Computed values

We ran ΔSCF r2SCAN on OV⁰ in 3C-SiC with side C+C+C at (+2, +2, −2)% strain and found that its zero-phonon energy E_ZPL is 0.8541 eV. We ran VASP (PBE, k-mesh) on 3C-SiC:OV⁰ [cap: Sn, strain (%): (+0.4, −0.6, 0)] and found that its zero-phonon energy E_ZPL is 1.069 eV, its Huang-Rhys coupling constant S is 1.34 and its radiative decay lifetime is 69.6 ns.